DFT results

r2SCAN+D4 run on GeAsH4Cl3 (P1, triclinic) finished: V/N = 18.1 Å3/atom